Electron transport in ZrMgN2 [#141] was studied in HSE06 + spin-orbit coupling, where its Seebeck coefficient at 900 K and a carrier concentration of 1e+18 cm⁻³ equals -512 μV K⁻¹, its Seebeck coefficient at 900 K and a carrier concentration of 1e+19 cm⁻³ equals -316 μV K⁻¹ and its Seebeck coefficient at 900 K and a carrier concentration of 1e+20 cm⁻³ equals -139 μV K⁻¹. Within HSE06 + spin-orbit coupling, holes in MoMgCa2N4 [#31] is found to have a Seebeck coefficient at 900 K and a carrier concentration of 1e+18 cm⁻³ of 782 μV K⁻¹, a Seebeck coefficient at 900 K and a carrier concentration of 1e+19 cm⁻³ of 584 μV K⁻¹, a Seebeck coefficient at 900 K and a carrier concentration of 1e+20 cm⁻³ of 386 μV K⁻¹ and a Seebeck coefficient at 900 K and a carrier concentration of 1e+21 cm⁻³ of 196 μV K⁻¹. Electron transport in ordered Mg0.25Zn0.75O [#31] was studied in HSE06 + spin-orbit coupling, where its Seebeck coefficient at 900 K and a carrier concentration of 1e+18 cm⁻³ equals -479 μV K⁻¹, its Seebeck coefficient at 900 K and a carrier concentration of 1e+19 cm⁻³ equals -284 μV K⁻¹ and its Seebeck coefficient at 900 K and a carrier concentration of 1e+20 cm⁻³ equals -116 μV K⁻¹. Within HSE06 + spin-orbit coupling, electron transport in Zn2Sr2Sb2O [#194] is found to have a Seebeck coefficient at 900 K and a carrier concentration of 1e+18 cm⁻³ of -596 μV K⁻¹, a Seebeck coefficient at 900 K and a carrier concentration of 1e+19 cm⁻³ of -420 μV K⁻¹, a Seebeck coefficient at 900 K and a carrier concentration of 1e+20 cm⁻³ of -228 μV K⁻¹ and a Seebeck coefficient at 900 K and a carrier concentration of 1e+21 cm⁻³ of -74 μV K⁻¹. Within HSE06 + spin-orbit coupling, electron transport in GaCuGeS4 [#82] is found to have a Seebeck coefficient at 900 K and a carrier concentration of 1e+18 cm⁻³ of -643 μV K⁻¹, a Seebeck coefficient at 900 K and a carrier concentration of 1e+19 cm⁻³ of -446 μV K⁻¹, a Seebeck coefficient at 900 K and a carrier concentration of 1e+20 cm⁻³ of -259 μV K⁻¹ and a Seebeck coefficient at 900 K and a carrier concentration of 1e+21 cm⁻³ of -118 μV K⁻¹. Electron transport in ZnSrAs2O7 [#14] was studied in HSE06 + spin-orbit coupling, where its Seebeck coefficient at 900 K and a carrier concentration of 1e+18 cm⁻³ equals -530 μV K⁻¹, its Seebeck coefficient at 900 K and a carrier concentration of 1e+19 cm⁻³ equals -334 μV K⁻¹ and its Seebeck coefficient at 900 K and a carrier concentration of 1e+20 cm⁻³ equals -153 μV K⁻¹. Holes in SnGaCa [#194] was studied in r2SCAN + spin-orbit coupling (remark: The undoped crystal's own electrons and holes change the coefficient by 10 μV/K or more up to 10²⁰ per cm³ at 300 K, up to 10²⁰ at 600 K and up to 10²¹ at 900 K, and the second set's often at heavier doping and lower temperature too. Those values, of which some even have their sign reversed, hang on the overlap, and on giving electrons and holes the same relaxation time. r2SCAN can close a real gap. HSE06 gives these bands no gap), where its Seebeck coefficient at 900 K and a carrier concentration of 1e+18 cm⁻³ equals -36 μV K⁻¹, its Seebeck coefficient at 900 K and a carrier concentration of 1e+19 cm⁻³ equals -36 μV K⁻¹, its Seebeck coefficient at 900 K and a carrier concentration of 1e+20 cm⁻³ equals -32 μV K⁻¹ and its Seebeck coefficient at 900 K and a carrier concentration of 1e+21 cm⁻³ equals 22 μV K⁻¹. Holes in ThGa2 [P6/mmm] was studied in r2SCAN + spin-orbit coupling (remark: The undoped crystal's own electrons and holes change the coefficient by 10 μV/K or more up to 10²¹ per cm³ at 300 K, up to 10²¹ at 600 K and up to 10²¹ at 900 K, and the second set's often at heavier doping and lower temperature too. Those values, of which some even have their sign reversed, hang on the overlap, and on giving electrons and holes the same relaxation time. r2SCAN can close a real gap), where its Seebeck coefficient at 900 K and a carrier concentration of 1e+18 cm⁻³ equals -57 μV K⁻¹, its Seebeck coefficient at 900 K and a carrier concentration of 1e+19 cm⁻³ equals -56 μV K⁻¹, its Seebeck coefficient at 900 K and a carrier concentration of 1e+20 cm⁻³ equals -53 μV K⁻¹ and its Seebeck coefficient at 900 K and a carrier concentration of 1e+21 cm⁻³ equals 4 μV K⁻¹. Within r2SCAN + spin-orbit coupling, holes in BaZrV2O8 [P-3m1] is found to have a Seebeck coefficient at 900 K and a carrier concentration of 1e+18 cm⁻³ of 802 μV K⁻¹, a Seebeck coefficient at 900 K and a carrier concentration of 1e+19 cm⁻³ of 604 μV K⁻¹, a Seebeck coefficient at 900 K and a carrier concentration of 1e+20 cm⁻³ of 407 μV K⁻¹ and a Seebeck coefficient at 900 K and a carrier concentration of 1e+21 cm⁻³ of 221 μV K⁻¹. Holes in InSbSe2 [#166] was studied in HSE06 + spin-orbit coupling, where its Seebeck coefficient at 900 K and a carrier concentration of 1e+18 cm⁻³ equals 30 μV K⁻¹, its Seebeck coefficient at 900 K and a carrier concentration of 1e+19 cm⁻³ equals 36 μV K⁻¹, its Seebeck coefficient at 900 K and a carrier concentration of 1e+20 cm⁻³ equals 93 μV K⁻¹ and its Seebeck coefficient at 900 K and a carrier concentration of 1e+21 cm⁻³ equals 94 μV K⁻¹. Electron transport in CH4LiO3P [#14] was studied in HSE06 + spin-orbit coupling, where its Seebeck coefficient at 900 K and a carrier concentration of 1e+18 cm⁻³ equals -576 μV K⁻¹, its Seebeck coefficient at 900 K and a carrier concentration of 1e+19 cm⁻³ equals -378 μV K⁻¹, its Seebeck coefficient at 900 K and a carrier concentration of 1e+20 cm⁻³ equals -190 μV K⁻¹ and its Seebeck coefficient at 900 K and a carrier concentration of 1e+21 cm⁻³ equals -42 μV K⁻¹. Electron transport in Zn2CaSb2 [#164] was studied in r2SCAN + spin-orbit coupling (remark: The undoped crystal's own electrons and holes change the coefficient by 10 μV/K or more up to 10¹⁹ per cm³ at 300 K, up to 10¹⁹ at 600 K and up to 10²⁰ at 900 K, and the second set's often at heavier doping and lower temperature too. Those values hang on the overlap, and on giving electrons and holes the same relaxation time. r2SCAN can close a real gap. HSE06 gives these bands a gap of 0.27 eV), where its Seebeck coefficient at 900 K and a carrier concentration of 1e+18 cm⁻³ equals -86 μV K⁻¹, its Seebeck coefficient at 900 K and a carrier concentration of 1e+19 cm⁻³ equals -106 μV K⁻¹, its Seebeck coefficient at 900 K and a carrier concentration of 1e+20 cm⁻³ equals -170 μV K⁻¹ and its Seebeck coefficient at 900 K and a carrier concentration of 1e+21 cm⁻³ equals -78 μV K⁻¹. Holes in BiMg2O2(AsO4) [Cmcm] was studied in r2SCAN + spin-orbit coupling, where its Seebeck coefficient at 900 K and a carrier concentration of 1e+18 cm⁻³ equals 842 μV K⁻¹, its Seebeck coefficient at 900 K and a carrier concentration of 1e+19 cm⁻³ equals 644 μV K⁻¹, its Seebeck coefficient at 900 K and a carrier concentration of 1e+20 cm⁻³ equals 445 μV K⁻¹ and its Seebeck coefficient at 900 K and a carrier concentration of 1e+21 cm⁻³ equals 249 μV K⁻¹. Holes in κ-alumina was studied in r2SCAN + spin-orbit coupling (remark: The holes are so heavy that they may hop rather than move in bands, which the calculation assumes), where its Seebeck coefficient at 900 K and a carrier concentration of 1e+18 cm⁻³ equals 870 μV K⁻¹, its Seebeck coefficient at 900 K and a carrier concentration of 1e+19 cm⁻³ equals 672 μV K⁻¹, its Seebeck coefficient at 900 K and a carrier concentration of 1e+20 cm⁻³ equals 474 μV K⁻¹ and its Seebeck coefficient at 900 K and a carrier concentration of 1e+21 cm⁻³ equals 274 μV K⁻¹. Within r2SCAN + spin-orbit coupling, holes in delafossite CuTaN2 [R-3m] (remark: The undoped crystal's own electrons and holes change the coefficient by 10 μV/K or more up to 10¹⁸ per cm³ at 600 K and up to 10¹⁹ at 900 K, and the second set's often at heavier doping and lower temperature too. Those values hang on the gap, and on giving electrons and holes the same relaxation time. r2SCAN usually makes a gap too narrow. HSE06 gives these bands a gap of 1.45 eV) is found to have a Seebeck coefficient at 900 K and a carrier concentration of 1e+18 cm⁻³ of 38 μV K⁻¹, a Seebeck coefficient at 900 K and a carrier concentration of 1e+19 cm⁻³ of 418 μV K⁻¹, a Seebeck coefficient at 900 K and a carrier concentration of 1e+20 cm⁻³ of 307 μV K⁻¹ and a Seebeck coefficient at 900 K and a carrier concentration of 1e+21 cm⁻³ of 185 μV K⁻¹. Holes in ordered Cd0.5Zn0.5Se [#160] was studied in HSE06 + spin-orbit coupling, where its Seebeck coefficient at 900 K and a carrier concentration of 1e+18 cm⁻³ equals 651 μV K⁻¹, its Seebeck coefficient at 900 K and a carrier concentration of 1e+19 cm⁻³ equals 454 μV K⁻¹, its Seebeck coefficient at 900 K and a carrier concentration of 1e+20 cm⁻³ equals 268 μV K⁻¹ and its Seebeck coefficient at 900 K and a carrier concentration of 1e+21 cm⁻³ equals 120 μV K⁻¹.